Simulation summary

## Bi3AsSe3 (space group P2_1/m)
HSE06 results
energy of formation: -0.2 eV per atom

## PbSiO4 (space group I-4)
DD-r2SCANH with spin-orbit coupling results
excess of the least direct gap over the band gap by DD-r2SCANH: 0.52 eV

## Mg3ZnTe4 (space group I-42m)
HSE06 results
calculated least direct gap: 2.92 eV
calculated band gap with spin-orbit coupling: 2.63 eV
density: 4.13 g/cm³
energy above competing phases: 10 meV/atom

## Li2MgSiSe4 (space group I-42m)
r2SCAN+rVV10 results
density: 3.44 g/cm³
energy above competing phases: 15 meV/atom
cohesive energy: 3.70 eV/atom

## Sc3IrZn2(041) (space group Cmmm)
r2SCAN results
surface energy: 1.6 J/m²

## Ca3Al2P4(10-1) (space group C2/c)
r2SCAN results
surface energy: 0.7 J/m²

## Mg4Zr3 (space group I4/mmm)
r2SCAN, from the optical spectrum results
plasma energy of the free electrons: 3.77 eV

## CsHoZnTe3 (space group Cmcm), temperature: 300, mass of: Cs, mass: 39.0
Boltzmann equation in r2SCAN, with Cs's mass set to 39 results
mean lattice thermal conductivity at 300 K by the Boltzmann equation in r2SCAN, with one element's mass changed: 1.24 W/(m K)
lattice thermal conductivity in its best direction at 300 K by the Boltzmann equation in r2SCAN, with one element's mass changed: 1.97 W/(m K)
lattice thermal conductivity in its worst direction at 300 K by the Boltzmann equation in r2SCAN, with one element's mass changed: 0.36 W/(m K)
ratio of the best direction's lattice thermal conductivity to the worst's at 300 K by the Boltzmann equation in r2SCAN, with one element's mass changed: 5.51
mean lattice thermal conductivity with one isotope of each element at 300 K by the Boltzmann equation in r2SCAN, with one element's mass changed: 1.25 W/(m K)
mean width of the phonons, as a share of their frequency, at 300 K by the Boltzmann equation in r2SCAN, with one element's mass changed: 2.39 %

## Nb3Si2(221) (space group P4/mbm)
r2SCAN results
work function: 4.3 eV

## Fe4Ni5(107) (space group I4/mmm)
r2SCAN results
work function: 4.8 eV

## Sr12Al14O33 (space group I-4)
PBE0 results
calculated band gap: 3.6 eV

## TlAsO2 (space group Pbcm)
r2SCAN+rVV10 results
net moment: 0.0 μB per atom

## SnV3O8 (space group P1), temperature: 300, mass of: Sn, mass: 50.9
Boltzmann equation in the hybrid HSE06, with Sn's mass set to 50.9 results
remark: without scattering by spins
lattice thermal conductivity along b at 300 K by the Boltzmann equation in HSE06, with one element's mass changed: 12.20 W/(m K)
lattice thermal conductivity along c at 300 K by the Boltzmann equation in HSE06, with one element's mass changed: 8.91 W/(m K)

## Rh2UO6 (space group P4_2/mnm)
Boltzmann equation in r2SCAN results
ratio of the best direction's lattice thermal conductivity to the worst's at 300 K by the Boltzmann equation in r2SCAN: 1.12
lattice thermal conductivity in its worst direction at 300 K by the Boltzmann equation in r2SCAN: 21.03 W/(m K)
mean width of the phonons, as a share of their frequency, in r2SCAN at 300 K: 0.7 %
mean lattice thermal conductivity at 300 K by the Boltzmann equation in r2SCAN: 21.86 W/(m K)

## BaPd4Bi2 (space group I4/mcm), (310) surface
r2SCAN results
work function: 3.7 eV

## arsenopyrite-type CoSb2
HSE06 results
calculated band gap: 0.0 eV
observed: band gap 0.17 eV (thermal gap)

## InSb3Se6 (space group P2_1/m)
HSE06 results
calculated band gap: 0.6 eV

## La2Pd4GaGe3(112) (space group P-4m2)
r2SCAN results
work function: 3.8 eV

## Al6Ge5 (space group R-3c), (21-31) surface
r2SCAN results
surface energy: 0.8 J/m²

## ZnAlAsS (space group R3m)
phonons at Γ and the response to a field (r2SCAN) results
static permittivity, as AMSET was given it: 9.8
polar phonon's effective energy: 39 meV

## Cu2CdSnSeS3 (space group Cm)
r2SCANh results
calculated band gap: 0.9 eV

## KCrV2O7 (space group P2/c)
r2SCAN+U results
remark: without scattering by spins
lattice thermal conductivity along a at 300 K by the Boltzmann equation in r2SCAN+U: 1.33 W/(m K)
lattice thermal conductivity along b at 300 K by the Boltzmann equation in r2SCAN+U: 4.68 W/(m K)
lattice thermal conductivity along c at 300 K by the Boltzmann equation in r2SCAN+U: 5.97 W/(m K)
lattice thermal conductivity in its best direction at 300 K by the Boltzmann equation in r2SCAN+U: 5.97 W/(m K)
mean lattice thermal conductivity with one isotope of each element at 300 K by the Boltzmann equation in r2SCAN+U: 3.96 W/(m K)

## Hf2CuSi2 (space group P4/mbm), (111) surface
r2SCAN results
surface energy: 1.9 J/m²

## Ca2(CN2)F2 (space group P-3m1)
rev-vdW-DF2 results
volume: 14 Å³ per atom